Calculated properties

Compound & Case & Functional & Remark & Bader charge on C in the core-hole state, including the charge of the hole [e] & Bader electron gain ΔN of the adsorbate in response to core ionization (overestimates the transferred charge) \\
\hline
bare TiN (100) substrate & C atom (in C8H10O2Ru; bonded to 3 H and C; 5.6 Å above the adsorbate-free surface's top heavy atom) of the adsorbed product of the step Ru(dmbd)(CO)3 → Ru(dmbd)(CO)2* + CO* (dmbd = 2,3-dimethylbutadiene), coverage 0.86 per nm² & r²SCAN on r²SCAN+rVV10 geometries & the product may have lower forms; the hole is probably overscreened in this small cell; a charge-transfer final state, so the main line may lie higher & -1.11 & 0.68 \\